Relaxed structures from a DFT study of interstitial Ta in Ga3AlP4 (P-43m)

They can include metastable forms and reference structures, such as a clean host or a free molecule. Learned potentials proposed many of the starting structures, and made any amorphous part.

A periodic cell (Al6Ga18P24Ta, charge +3, atomic moments summing to 1.3 μB), relaxed in r2SCAN with forces of up to 0.11 eV/Å left:
49
Lattice="-5.4595 -5.4595 5.4595 -5.4595 5.4595 5.4595 -5.4595 0 -10.9189" pbc="T T T"
P -6.816 -1.364 -9.535
P -6.816 1.369 -6.835
Ga -8.296 -2.53 -5.641
Ga -8.218 2.725 -5.498
Al -5.459 0.051 -5.448
P -9.506 -4.116 -4.1
P -6.835 -1.333 -4.094
P -9.561 1.369 -4.1
Ga -10.938 -2.728 -2.758
Ga -8.2 0.047 -2.727
Ga -2.674 0.033 -2.732
Ga -10.945 2.705 -2.745
Ga -5.277 -2.546 -2.637
P -9.487 -1.432 -1.447
P -6.823 1.374 -1.372
P -4.007 -1.275 -1.281
P -12.309 1.334 -1.334
P -9.653 3.994 -1.261
Al -10.817 -0.151 -0.113
Ga -8.176 -2.731 0
Al -5.474 0.037 0.025
Ga -8.157 2.716 0.028
P -6.836 -1.362 1.341
P -9.53 -4.093 1.367
P -12.28 -1.374 1.359
P -9.585 1.33 1.359
Ta -12.35 1.391 1.421
P -4.091 1.388 1.358
P -6.823 4.097 1.369
Ga -5.486 -2.745 2.69
Ga -2.714 0.041 2.69
Ga -5.465 2.716 2.719
Ga -10.876 -2.73 2.754
Ga -8.191 -0.048 2.754
Ga -13.772 -0.249 2.883
P -4.184 -1.267 3.996
P -6.786 -4.079 4.114
P -9.533 -1.388 4.104
P -12.261 1.342 4.057
P -6.852 1.38 4.069
P -4.113 4.068 4.083
Al -5.449 5.415 5.441
Ga -8.174 -2.74 5.461
Al -10.88 -0.047 5.461
Al -5.504 0.04 5.462
Ga -8.161 2.71 5.487
P -6.821 -1.361 6.817
P -9.554 1.366 6.823
Ga -8.234 -0.056 8.179

A periodic cell (Al6Ga18P24Ta, charge +1, atomic moments summing to 1.2 μB), relaxed in r2SCAN with forces of up to 0.11 eV/Å left:
49
Lattice="-5.4595 -5.4595 5.4595 -5.4595 5.4595 5.4595 -5.4595 0 -10.9189" pbc="T T T"
Ga -8.158 0.016 -8.206
P -6.807 1.367 -6.826
Ga -8.256 -2.578 -5.554
Al -5.442 0.039 -5.451
Ga -8.183 2.734 -5.46
Al -10.9 5.404 -5.464
Al -10.931 0.01 -5.438
P -9.541 -4.169 -4.084
P -12.265 -1.386 -4.092
P -6.805 -1.278 -4.095
P -9.55 1.365 -4.087
P -12.271 4.068 -4.076
Ga -10.904 -2.763 -2.757
Ga -13.657 -0.059 -2.718
Ga -8.182 0.027 -2.724
Ga -2.688 0.014 -2.735
Ga -10.94 2.687 -2.716
Ga -5.346 -2.586 -2.635
P -9.466 -1.456 -1.433
P -6.816 1.362 -1.354
P -4.021 -1.32 -1.299
P -12.271 1.291 -1.342
P -9.617 3.995 -1.269
Al -10.784 -0.137 -0.126
Ga -8.144 -2.765 0.007
Al -5.461 0.012 0.026
Ga -8.17 2.688 0.05
P -9.53 -4.092 1.375
P -6.81 -1.383 1.364
P -12.26 -1.335 1.363
P -9.558 1.287 1.361
Ta -12.299 1.381 1.399
P -4.083 1.365 1.373
P -6.816 4.07 1.384
Ga -5.463 -2.762 2.713
Ga -10.899 -2.725 2.747
Ga -5.459 2.7 2.741
Ga -8.189 -0.055 2.756
Ga -13.769 -0.163 2.903
P -4.135 -1.316 4.041
P -6.789 -4.109 4.113
P -9.53 -1.404 4.119
P -12.256 1.298 4.117
P -6.834 1.347 4.096
P -4.097 4.054 4.093
Ga -8.164 -2.756 5.468
Al -10.885 -0.058 5.477
Ga -8.162 2.69 5.495
P -9.542 1.338 6.839

A periodic cell (Al6Ga18P24Ta, charge -1), relaxed in r2SCAN with forces of up to 0.10 eV/Å left:
49
Lattice="-5.4595 -5.4595 5.4595 -5.4595 5.4595 5.4595 -5.4595 0 -10.9189" pbc="T T T"
Ga -8.163 0.019 -8.209
P -6.828 1.373 -6.822
Ga -8.303 -2.649 -5.566
Al -10.934 0.012 -5.442
Al -5.471 0.015 -5.447
Ga -8.185 2.752 -5.448
P -9.613 -4.114 -4.102
P -6.814 -1.32 -4.1
P -9.56 1.373 -4.099
P -12.27 4.093 -4.094
Ga -10.932 -2.746 -2.752
Ga -8.171 0.011 -2.752
Ga -2.707 0.018 -2.76
Ga -13.648 -0.015 -2.714
Ga -10.929 2.704 -2.725
Ga -5.361 -2.642 -2.615
P -9.498 -1.427 -1.441
P -12.244 1.311 -1.37
P -6.82 1.375 -1.366
P -6.807 -4.102 -1.295
P -4.033 -1.322 -1.319
P -9.588 4.049 -1.317
Al -10.809 -0.083 -0.12
Ga -8.186 -2.744 0
Al -5.477 0.014 0.004
Ga -8.181 2.705 0.022
P -12.238 -1.335 1.321
P -9.56 1.307 1.307
P -9.556 -4.09 1.366
P -6.834 -1.354 1.359
Ta -12.317 1.412 1.401
P -4.094 1.368 1.36
P -6.811 4.086 1.369
Ga -10.927 -2.708 2.721
Ga -5.483 -2.739 2.691
Ga -8.217 0.001 2.725
Ga -5.462 2.719 2.737
Ga -13.752 -0.075 2.848
P -4.141 -1.319 4.037
P -6.816 -4.096 4.082
P -9.551 -1.373 4.097
P -6.836 1.36 4.099
P -4.101 4.081 4.088
Ga -8.186 -2.734 5.445
Al -5.453 5.448 5.442
Al -10.904 -0.015 5.461
Ga -8.167 2.713 5.496
P -6.835 -1.367 6.814
P -9.549 1.353 6.833

A periodic cell (Al6Ga18P24Ta, charge +5), relaxed in r2SCAN with forces of up to 0.16 eV/Å left:
49
Lattice="-5.4595 -5.4595 5.4595 -5.4595 5.4595 5.4595 -5.4595 0 -10.9189" pbc="T T T"
P -6.815 1.295 -6.869
Ga -8.198 -2.506 -5.474
Ga -8.2 2.506 -5.475
Al -5.458 -0.001 -5.444
P -9.573 -4.112 -4.107
P -6.796 -1.357 -4.071
P -9.583 1.294 -4.078
Ga -10.808 2.85 -2.872
Ga -8.153 0 -2.726
Ga -2.764 -0.037 -2.742
Ga -11.04 -2.613 -2.619
Ga -5.312 2.584 -2.603
P -9.487 -1.408 -1.394
P -4.115 -1.373 -1.384
P -12.284 1.352 -1.381
P -6.837 1.359 -1.364
P -6.794 -4.073 -1.348
P -9.58 4.053 -1.327
Ga -8.16 -2.746 0.033
Ta -13.655 -0.001 -0.019
Al -10.695 -0.008 -0.003
Al -5.469 -0.031 -0.015
Al -0.245 -0.008 -0.025
Ga -8.172 2.701 0.007
P -9.543 -4.108 1.335
P -12.293 -1.38 1.346
P -4.098 1.358 1.334
P -6.849 4.107 1.345
P -6.822 -1.37 1.356
P -1.449 -1.409 1.37
P -9.52 1.38 1.398
Ga -5.619 2.586 2.571
Ga -5.49 -2.742 2.699
Ga -8.172 -0.035 2.715
Ga -2.786 -0.001 2.7
Ga -10.908 2.717 2.728
Ga -13.644 -0.007 2.942
P -6.877 -4.078 4.032
P -4.145 -1.358 4.045
P -9.55 -1.349 4.086
P -6.85 1.355 4.095
P -4.11 4.08 4.089
Ga -8.226 -2.756 5.419
Al -10.931 -0.033 5.444
Al -5.483 -0.001 5.417
Ga -8.233 2.713 5.4
P -6.82 -1.408 6.759
P -9.605 1.385 6.775
Ga -8.216 -0.008 7.945

A periodic cell (Al6Ga18P24Ta, atomic moments summing to 0.7 μB), relaxed in r2SCAN with forces of up to 0.10 eV/Å left:
49
Lattice="-5.4595 -5.4595 5.4595 -5.4595 5.4595 5.4595 -5.4595 0 -10.9189" pbc="T T T"
Ga -8.155 0.015 -8.208
P -6.803 1.36 -6.829
P -9.551 4.056 -6.818
Ga -8.264 -2.595 -5.543
Ga -8.187 2.71 -5.455
Al -10.892 5.417 -5.453
Al -10.935 0.006 -5.437
Al -5.444 0.021 -5.447
P -9.56 -4.131 -4.093
P -12.279 -1.379 -4.093
P -6.804 -1.303 -4.091
P -9.565 1.359 -4.08
P -12.27 4.075 -4.081
Ga -10.906 -2.748 -2.755
Ga -13.647 -0.045 -2.705
Ga -8.173 0.018 -2.735
Ga -2.682 0.013 -2.738
Ga -10.945 2.69 -2.706
Ga -5.443 2.711 -2.717
Ga -5.346 -2.6 -2.633
P -9.476 -1.435 -1.428
P -4.022 -1.319 -1.304
P -12.268 1.298 -1.33
P -6.82 1.359 -1.345
P -9.591 4.015 -1.293
Al -10.815 -0.149 -0.086
Ga -8.147 -2.752 0
Al -5.465 0.007 0.024
Ga -8.174 2.692 0.055
P -12.235 -1.399 1.334
P -9.521 -4.101 1.37
P -6.811 -1.376 1.371
P -9.561 1.291 1.355
Ta -12.314 1.369 1.423
P -4.084 1.363 1.37
P -6.805 4.076 1.383
Ga -5.461 -2.755 2.714
Ga -8.198 -0.044 2.745
Ga -5.456 2.706 2.744
Ga -13.728 -0.173 2.848
P -4.129 -1.314 4.047
P -6.788 -4.108 4.11
P -9.54 -1.403 4.11
P -12.243 1.332 4.131
P -6.834 1.348 4.097
Ga -8.17 -2.751 5.462
Al -10.891 -0.044 5.468
Ga -8.163 2.695 5.497
P -9.541 1.339 6.843

A periodic cell (Al6Ga18P24Ta, charge +2, atomic moments summing to 1.8 μB), relaxed in r2SCAN with forces of up to 0.10 eV/Å left:
49
Lattice="-5.4595 -5.4595 5.4595 -5.4595 5.4595 5.4595 -5.4595 0 -10.9189" pbc="T T T"
P -6.823 1.371 -6.824
Ga -8.341 -2.599 -5.618
Ga -8.209 2.739 -5.481
Al -5.465 0.031 -5.45
P -9.566 -4.116 -4.106
P -6.818 -1.362 -4.102
P -9.552 1.368 -4.097
P -12.27 4.096 -4.077
Ga -10.942 -2.737 -2.751
Ga -8.179 0.02 -2.745
Ga -2.69 0.03 -2.747
Ga -10.931 2.707 -2.739
Ga -5.292 -2.6 -2.59
P -9.486 -1.435 -1.449
P -12.295 1.336 -1.354
P -6.823 1.373 -1.378
P -4.008 -1.283 -1.286
P -9.625 4.016 -1.284
Al -10.801 -0.124 -0.132
Ga -8.182 -2.739 0.003
Al -5.473 0.035 0.019
Ga -8.164 2.712 0.02
P -12.268 -1.353 1.349
P -6.837 -1.358 1.343
P -9.546 -4.091 1.364
P -9.566 1.33 1.355
Ta -12.314 1.395 1.396
P -4.092 1.384 1.361
P -6.821 4.09 1.368
Ga -10.892 -2.719 2.744
Ga -5.487 -2.741 2.688
Ga -2.713 0.034 2.699
Ga -5.463 2.717 2.727
Ga -8.194 -0.033 2.752
Ga -13.779 -0.157 2.868
P -4.175 -1.28 4.007
P -6.804 -4.082 4.095
P -9.538 -1.382 4.102
P -12.256 1.349 4.105
P -6.846 1.375 4.083
P -4.11 4.075 4.085
Al -5.461 5.429 5.431
Ga -8.18 -2.738 5.456
Al -10.882 -0.036 5.466
Al -5.494 0.034 5.468
Ga -8.161 2.714 5.495
P -6.825 -1.363 6.816
P -9.55 1.363 6.829
Ga -8.221 -0.04 8.187

A periodic cell (Al6Ga18P24Ta, charge +4, atomic moments summing to 0.5 μB), relaxed in r2SCAN with forces of up to 0.12 eV/Å left:
49
Lattice="-5.4595 -5.4595 5.4595 -5.4595 5.4595 5.4595 -5.4595 0 -10.9189" pbc="T T T"
P -6.825 1.302 -6.86
Ga -8.197 -2.517 -5.478
Ga -8.197 2.549 -5.478
Al -5.461 -0.004 -5.449
P -9.566 -4.089 -4.105
P -6.795 -1.355 -4.072
P -9.57 1.304 -4.09
Ga -10.818 2.805 -2.837
Ga -11.031 -2.658 -2.656
Ga -8.161 -0.006 -2.73
Ga -2.756 -0.033 -2.744
Ga -5.328 2.608 -2.638
P -6.796 -4.077 -1.351
P -9.505 -1.415 -1.403
P -4.11 -1.37 -1.383
P -12.286 1.386 -1.38
P -6.836 1.362 -1.373
P -9.577 4.057 -1.33
Ga -8.166 -2.746 0.019
Ta -13.652 -0.007 -0.018
Al -10.727 -0.024 -0.014
Al -5.471 -0.024 -0.016
Al -0.216 -0.023 -0.017
Ga -8.177 2.704 0.003
P -9.539 -4.113 1.331
P -4.099 1.359 1.338
P -6.846 4.103 1.344
P -12.275 -1.378 1.38
P -6.83 -1.368 1.355
P -9.531 1.37 1.384
Ga -5.606 2.603 2.6
Ga -5.491 -2.74 2.701
Ga -8.181 -0.029 2.717
Ga -2.779 -0.006 2.702
Ga -10.908 2.717 2.727
Ga -13.645 -0.012 2.92
P -6.868 -4.087 4.044
P -4.147 -1.353 4.045
P -9.55 -1.355 4.085
P -6.853 1.351 4.1
P -4.134 4.08 4.064
Ga -8.22 -2.753 5.423
Al -10.927 -0.028 5.446
Al -5.481 -0.003 5.425
Ga -8.23 2.715 5.412
P -6.826 -1.402 6.766
P -9.598 1.384 6.785
P -6.892 4.043 6.838
Ga -8.213 -0.01 7.978

A periodic cell (Al6Ga18P24Ta, charge +4, atomic moments summing to 0.5 μB), relaxed in r2SCAN:
49
Lattice="-5.4595 -5.4595 5.4595 -5.4595 5.4595 5.4595 -5.4595 0 -10.9189" pbc="T T T"
P -6.788 -1.341 -9.535
Ga -8.154 0.003 -8.17
P -6.82 1.381 -6.837
Ga -8.218 -2.739 -5.483
Al -5.48 0.003 -5.49
Ga -8.169 2.711 -5.468
Al -10.819 -0.083 -5.383
P -9.557 -4.084 -4.112
P -6.859 -1.349 -4.146
P -9.551 1.389 -4.108
Ga -5.679 -2.774 -2.779
Ga -10.92 -2.744 -2.75
Ga -8.221 -0.016 -2.769
Ga -13.619 -0.008 -2.723
Ga -2.718 0.244 -2.735
Ga -10.915 2.713 -2.74
P -6.893 -4.127 -1.361
P -9.561 -1.36 -1.399
P -4.09 -1.341 -1.36
P -6.812 1.333 -1.44
P -12.294 1.395 -1.383
P -9.584 4.116 -1.4
P -14.98 -1.348 -1.347
Ga -8.213 2.692 -0.222
Al -11.027 -0.083 -0.112
Ga -8.237 -2.718 -0.034
Al -16.361 0.003 0
Al -5.546 0.066 0.043
P -9.595 -4.07 1.317
P -6.81 -1.42 1.321
P -4.037 1.327 1.319
P -9.6 1.35 1.317
P -12.298 -1.363 1.36
P -6.818 4.144 1.354
Ga -10.937 -2.721 2.682
Ga -5.447 -2.717 2.738
Ga -8.187 -0.185 2.702
Ga -13.681 -0.011 2.677
Ta -8.185 2.741 2.704
Ga -5.235 2.731 2.7
P -6.78 -4.055 4.122
P -9.574 -1.412 4.093
P -4.086 -1.353 4.058
P -6.826 1.364 4.101
Al -10.849 0.072 5.357
Ga -8.156 -2.711 5.458
Ga -8.204 2.744 5.669
P -6.83 -1.355 6.821
P -9.582 1.326 6.861

A periodic cell (Al6Ga18P24Ta, charge +4, atomic moments summing to 0.5 μB), relaxed in r2SCAN:
49
Lattice="-5.4595 -5.4595 5.4595 -5.4595 5.4595 5.4595 -5.4595 0 -10.9189" pbc="T T T"
P -6.949 1.347 -6.808
Ga -8.277 -2.7 -5.669
Al -5.448 0.091 -5.541
Ga -8.298 2.75 -5.477
P -9.634 -4.117 -4.094
P -6.867 -1.341 -4.117
P -9.66 1.396 -4.124
P -4.181 1.345 -4.042
Ga -11.006 2.75 -2.756
Ga -11.21 -2.704 -2.743
Ta -8.255 -2.72 -2.731
Ga -2.762 0.007 -2.707
Ga -8.259 0.213 -2.733
Ga -5.51 2.748 -2.699
P -6.897 -4.122 -1.357
P -12.344 1.353 -1.409
P -9.643 -1.359 -1.325
P -4.12 -1.328 -1.325
P -6.866 1.399 -1.334
P -9.651 4.041 -1.333
Al -0.166 -0.058 -0.088
Al -5.515 0.015 0.011
Ga -8.227 2.75 0.025
Al -11.075 0.086 0.078
Ga -8.262 -2.695 0.223
P -12.329 -1.421 1.339
P -6.859 -1.318 1.404
P -1.441 -1.346 1.378
P -9.571 1.34 1.351
P -4.174 1.387 1.362
P -6.896 4.117 1.374
Ga -5.526 -2.733 2.73
Ga -13.711 -0.217 2.74
Ga -2.823 0.014 2.688
Ga -5.531 2.734 2.725
Ga -10.767 2.773 2.716
Ga -8.233 0.012 2.777
P -6.9 -4.05 4.091
P -9.619 -1.345 4.089
P -4.202 -1.312 4.061
P -6.89 1.396 4.096
P -4.168 4.11 4.086
Al -5.554 0.02 5.446
Ga -8.287 -2.737 5.454
Al -10.895 -0.048 5.549
Ga -8.235 2.725 5.471
P -6.942 -1.322 6.786
P -9.612 1.404 6.837
Ga -8.295 0.004 8.18

A periodic cell (Al6Ga18P24Ta, charge +4, atomic moments summing to 0.6 μB), relaxed in r2SCAN with forces of up to 0.15 eV/Å left:
49
Lattice="-5.4595 -5.4595 5.4595 -5.4595 5.4595 5.4595 -5.4595 0 -10.9189" pbc="T T T"
Ga -8.164 -0.057 -8.165
P -6.821 1.372 -6.863
P -9.503 -1.395 -6.818
Ga -8.141 -2.743 -5.463
Al -10.84 -0.055 -5.455
Al -5.476 0.031 -5.467
Al -10.902 -5.424 -5.428
Ga -8.112 2.699 -5.433
P -9.516 -4.068 -4.105
P -12.261 -1.371 -4.101
P -6.784 -1.372 -4.107
P -9.517 1.366 -4.101
Ga -8.206 -0.068 -2.757
Ga -10.92 2.71 -2.781
Ga -5.425 2.692 -2.767
Ga -10.897 -2.744 -2.749
Ga -13.552 0.033 -2.741
Ga -2.706 0.017 -2.741
P -9.622 4.208 -1.496
P -9.535 -1.399 -1.388
P -4 -1.435 -1.444
P -12.214 1.382 -1.352
P -14.866 -1.257 -1.257
P -6.82 1.338 -1.345
Ga -8.306 2.884 -0.259
Ga -8.194 -2.748 -0.056
Al -5.347 -0.156 -0.116
Al -10.877 -0.05 -0.044
P -9.515 -4.114 1.342
P -6.777 -1.398 1.346
P -9.465 1.359 1.341
P -12.221 -1.368 1.38
P -4.115 1.341 1.364
Ta -6.882 1.418 1.437
P -6.799 4.041 1.37
Ga -13.591 0.039 2.667
Ga -10.92 2.729 2.721
Ga -5.375 -2.746 2.762
Ga -8.251 -0.288 2.867
Ga -5.191 2.883 2.886
P -6.786 -4.114 4.068
P -12.247 1.348 4.087
P -6.757 1.365 4.052
P -9.614 -1.48 4.192
Ga -8.112 -2.764 5.465
Al -10.891 0.022 5.468
Ga -8.171 2.726 5.474
P -9.511 1.344 6.826
P -6.815 4.095 6.792

A periodic cell (Al6Ga18P24Ta, charge +4, atomic moments summing to 0.6 μB), relaxed in r2SCAN with forces of up to 0.13 eV/Å left:
49
Lattice="-5.4595 -5.4595 5.4595 -5.4595 5.4595 5.4595 -5.4595 0 -10.9189" pbc="T T T"
P -6.799 -1.355 -9.53
P -6.818 1.359 -6.828
Ga -8.341 -2.56 -5.698
Ga -8.229 2.717 -5.511
Al -5.461 0.035 -5.445
P -9.496 -4.092 -4.115
P -6.831 -1.404 -4.087
P -9.551 1.357 -4.106
P -4.08 1.355 -4.086
Ga -10.924 2.706 -2.757
Ga -10.951 -2.72 -2.736
Ga -8.196 0.03 -2.734
Ga -2.663 0.04 -2.735
Ga -5.228 -2.559 -2.575
P -9.489 -1.428 -1.44
P -6.824 1.362 -1.381
P -3.981 -1.246 -1.253
P -12.318 1.347 -1.337
P -9.647 3.992 -1.262
Al -10.84 -0.152 -0.118
Ga -8.197 -2.726 0.016
Al -5.478 0.046 0.035
Ga -8.153 2.706 0.019
P -12.27 -1.39 1.35
P -6.847 -1.354 1.336
P -9.61 1.344 1.378
Ta -12.365 1.417 1.438
P -4.089 1.397 1.359
P -6.83 4.095 1.365
Ga -5.49 -2.739 2.683
Ga -2.708 0.048 2.678
Ga -5.468 2.718 2.717
Ga -10.866 -2.738 2.769
Ga -8.195 -0.051 2.766
Ga -13.748 -0.275 2.869
P -4.197 -1.243 3.975
P -6.785 -4.068 4.111
P -9.537 -1.388 4.11
P -12.244 1.374 4.053
P -6.856 1.384 4.065
P -4.113 4.068 4.079
Al -5.452 5.419 5.423
Ga -8.173 -2.737 5.461
Al -10.874 -0.045 5.47
Al -5.511 0.043 5.461
Ga -8.148 2.713 5.493
P -6.82 -1.361 6.818
P -9.551 1.376 6.823
Ga -8.246 -0.059 8.17

A periodic cell (Al12Ga36P48Ta, charge +3, atomic moments summing to 1.3 μB), relaxed in r2SCAN:
97
Lattice="5.4595 10.9189 5.4595 5.4595 5.4595 -10.9189 -5.4595 10.9189 -5.4595" pbc="T T T"
Ga 2.579 16.124 -13.457
P 1.244 14.878 -12.165
Al 5.438 10.951 -10.901
Ga 2.758 13.592 -10.863
Al -0.027 16.397 -10.875
Ga 2.715 19.139 -10.917
Al 5.442 21.868 -10.892
P 4.103 9.544 -9.572
P 4.097 15.016 -9.56
P 1.378 17.747 -9.565
P 6.817 17.735 -9.559
P 4.101 20.47 -9.557
P 1.357 12.253 -9.541
P -1.377 15.001 -9.546
Ga 5.466 8.215 -8.175
Ga 2.768 10.925 -8.204
Ga 8.156 10.945 -8.156
Ga 0.035 13.672 -8.194
Ga 5.462 13.653 -8.185
Ga 2.749 16.394 -8.199
Ga 0.01 19.108 -8.192
Ga 5.459 19.099 -8.189
Ga 2.711 21.822 -8.196
Ga 8.188 21.825 -8.186
Ga 5.4 24.508 -8.217
P 1.442 9.467 -6.902
P 4.119 6.806 -6.842
P 6.817 9.565 -6.818
P -1.343 12.267 -6.804
P 4.095 12.285 -6.819
P 1.375 15.031 -6.839
P 6.826 15.006 -6.833
P 4.099 17.741 -6.825
P 1.361 20.463 -6.831
P 6.829 20.464 -6.833
P 4.076 23.171 -6.823
Ga -2.805 13.842 -5.661
Al 0.134 10.794 -5.587
Ga 2.776 8.159 -5.456
Ga 8.184 13.649 -5.466
Ga 2.742 13.68 -5.494
Al 0.025 16.39 -5.485
Al 5.459 16.361 -5.477
Ga 2.729 19.105 -5.474
Ga 8.186 19.097 -5.467
Al 5.46 21.818 -5.471
Al 5.458 10.933 -5.444
P 1.36 6.832 -4.119
P -1.366 9.582 -4.089
P 4.098 9.551 -4.099
P -4.032 12.264 -4.074
P 1.347 12.266 -4.121
P 6.828 12.288 -4.096
P -1.373 15.032 -4.091
P 4.096 15.007 -4.096
P 9.558 15.015 -4.098
P 1.364 17.746 -4.104
P 6.827 17.721 -4.118
P 4.095 20.468 -4.101
Ta -1.437 12.302 -4.026
Ga 2.749 5.495 -2.764
Ga 2.769 16.418 -2.761
Ga 5.453 19.072 -2.778
Ga 0.039 8.181 -2.707
Ga 2.748 10.885 -2.711
Ga 5.466 13.645 -2.732
Ga 8.188 16.374 -2.738
Ga -0.012 19.096 -2.747
Ga 2.712 21.804 -2.748
Ga 0.196 13.822 -2.644
P 1.268 4.17 -1.464
P -1.367 6.832 -1.379
P 4.1 6.821 -1.372
P 1.385 9.543 -1.36
P -1.385 12.259 -1.407
P 4.103 12.274 -1.376
P 6.83 15.014 -1.372
P -1.363 17.744 -1.367
P 4.115 17.752 -1.36
P 1.359 20.462 -1.385
P 1.461 15.093 -1.279
Ga 2.748 8.174 0.01
Al 0.022 10.887 -0.004
Al 5.465 10.899 -0.008
Ga 2.767 13.601 0.028
Ga 8.186 13.642 -0.014
Al 5.463 16.359 -0.007
Ga 2.709 19.101 -0.034
Al 0.01 21.806 -0.016
P 1.364 6.829 1.363
P 4.096 9.551 1.358
P 6.833 12.274 1.353
P 4.093 15.009 1.364
P 1.379 17.752 1.371
Ga 2.73 10.9 2.728
Ga 5.425 13.596 2.688
P 4.1 12.271 4.102

A periodic cell (Al12Ga36P48Ta, charge +1, atomic moments summing to 1.2 μB), relaxed in r2SCAN:
97
Lattice="5.4595 10.9189 5.4595 5.4595 5.4595 -10.9189 -5.4595 10.9189 -5.4595" pbc="T T T"
P 1.37 17.707 -14.99
Ga 2.728 10.915 -13.645
Ga 2.579 16.237 -13.473
P 4.07 17.713 -12.274
P 4.093 23.217 -12.274
P 1.28 14.899 -12.194
Al 5.445 10.946 -10.909
Ga 2.747 13.6 -10.87
Al -0.02 16.377 -10.879
Al 5.456 16.358 -10.919
Ga 2.722 19.121 -10.923
Al 5.445 21.866 -10.894
P 4.11 9.543 -9.571
P 6.813 12.3 -9.553
P 1.367 17.748 -9.559
P 6.812 17.736 -9.556
P 4.094 20.475 -9.555
P 1.353 12.263 -9.532
P -1.38 14.999 -9.537
P 4.091 15.011 -9.547
Ga 5.475 8.193 -8.183
Ga 2.766 10.917 -8.208
Ga 8.161 10.955 -8.16
Ga 0.005 13.651 -8.163
Ga 5.451 13.65 -8.179
Ga 2.734 16.387 -8.192
Ga 8.184 16.371 -8.186
Ga 5.458 19.107 -8.189
Ga 2.717 21.829 -8.19
Ga 5.414 24.519 -8.206
P 1.453 9.451 -6.91
P 4.119 6.802 -6.83
P 6.819 9.566 -6.821
P -1.328 12.234 -6.794
P 4.088 12.284 -6.815
P 1.366 15.03 -6.828
P 6.823 15.008 -6.828
P 4.097 17.744 -6.825
P 9.557 17.729 -6.815
P 1.362 20.469 -6.826
P 6.825 20.472 -6.826
P 4.078 23.179 -6.816
Al 0.144 10.783 -5.597
Ga -2.805 13.834 -5.558
Ga -2.728 8.217 -5.463
Al 5.454 10.923 -5.452
Ga 2.712 13.656 -5.466
Ga 8.181 13.651 -5.453
Al 0.022 16.411 -5.48
Al 5.453 16.361 -5.473
Ga 2.736 19.113 -5.464
Ga 8.188 19.101 -5.465
Al 5.461 21.827 -5.457
Ga 2.772 8.15 -5.45
P 1.349 6.84 -4.102
P -1.352 9.62 -4.107
P 4.093 9.556 -4.096
P 1.339 12.241 -4.137
Ta -1.39 12.323 -4.07
P 6.819 12.284 -4.094
P 4.087 15.009 -4.095
P 9.55 15.012 -4.093
P -1.37 15.126 -4.101
P 6.826 17.717 -4.119
P 1.37 17.761 -4.1
P 4.097 20.472 -4.094
Ga 2.741 5.496 -2.752
Ga 5.453 19.066 -2.771
Ga 0.003 8.219 -2.727
Ga 5.463 8.195 -2.735
Ga 2.72 10.906 -2.729
Ga 5.458 13.647 -2.73
Ga 0.092 13.83 -2.65
Ga 2.758 16.415 -2.749
Ga 8.189 16.374 -2.729
Ga -0.007 19.108 -2.734
Ga 2.73 21.82 -2.72
P 1.298 4.151 -1.44
P -1.365 6.835 -1.377
P 4.098 6.839 -1.372
P 1.369 9.555 -1.358
P 4.094 12.277 -1.373
P 6.823 15.014 -1.366
P 4.103 17.755 -1.352
P 1.358 20.47 -1.371
P 1.433 15.076 -1.303
Ga 2.734 8.188 0.005
Al 5.46 10.908 -0.004
Ga 2.752 13.614 0.024
Ga 8.183 13.644 -0.002
Al 5.462 16.373 -0.002
Al 0.007 21.817 0.004
P 4.091 9.558 1.364
P 6.831 12.272 1.363
P 4.093 15.014 1.364
P 1.379 17.755 1.365
Ga 5.432 13.609 2.703
